compound & space group & system & theory & remark & result \\
\hline
LaIrIn4 & Pmma & (001) surface, 14.9 Å film & HSE06 hybrid DFT & - & DOS within ~0.2 eV of E_F 0.329 states/eV per atom \\
V3Mo intermetallic & #71 & (100)-oriented surface, 9.0 Å thin film & HSE06 hybrid DFT & - & DOS within ~0.2 eV of E_F 0.933 states/eV per atom \\
Ca4Ag2Ga & R-3m & (10-11) surface, 13.1 Å film & r²SCAN+D3(BJ) & - & DOS within ~0.2 eV of E_F 0.529 states/eV per atom \\
Ir5Co4 intermetallic & #139 & (110)-oriented surface, 11.0 Å thin film & HSE06 hybrid DFT & not the ground state & DOS within ~0.2 eV of E_F 0.509 states/eV per atom; spin polarization ratio near the Fermi energy 18.48 %; maximum local spin moment 2.443 Bohr magnetons \\
nickel germanide (Ni3Ge2) & #166 & (0001)-oriented surface, 18.3 Å thin film & HISS & - & DOS within ~0.2 eV of E_F 0.361 states/eV per atom \\
strontium nickel phosphide (SrNi4P2) & #65 & (110)-oriented surface, 14.9 Å thin film & r²SCAN+rVV10 & - & DOS within ~0.2 eV of E_F 0.787 states/eV per atom \\
Ti3Mo2Al intermetallic & #123 & (101)-oriented surface, 12.1 Å thin film & r2SCAN meta-GGA & - & DOS within ~0.2 eV of E_F 1.009 states/eV per atom \\
scandium titanium tin oxide (Sc2Ti2Sn2O) & #139 & (100)-oriented surface, 4.1 Å thin film & HSE06 hybrid DFT & - & DOS within ~0.2 eV of E_F 0.362 states/eV per atom \\